First-principles data

the reaction C2H4* → 2 CH2* on Ru(10-15) by rev-vdW-DF2 (remark: this method missed its lab check) → activation barrier relative to the adsorbed reactant 1.09 eV, apparent activation energy relative to the gas-phase reactant -0.69 eV
SiI2OCH(CH3)2(a) → CH3CH(CH3)O(a) + SiI2(a) on the Si-terminated (111) surface of TiSi2 with the C54 structure by rev-vdW-DF2 (remark: this method missed its lab check) → activation barrier relative to the adsorbed reactant 0.56 eV
reaction Mo(CH3C(CH2)(CH3)N)((CH3)3CN)(N(CH3)2)2* → Mo((CH3)3CN)(N(CH3)2)2* + CH3C(CH2)(CH3)N* on Mo(321) by RPBE//rev-vdW-DF2 → activation barrier relative to the adsorbed reactant 0.83 eV
dissociation of SiHI2* into SiI2* and H* on the Si-terminated TiSi(210) surface (lattice parameters b < c < a) by optB88-vdW//rev-vdW-DF2 (remark: the same calculation in rev-vdW-DF2 missed its lab check; a bond is so stretched that an adsorbate may be little more than its pieces; the barrier may be far too high, as the path may not begin at the reactant's lowest pose) → activation barrier relative to the adsorbed reactant 0.68 eV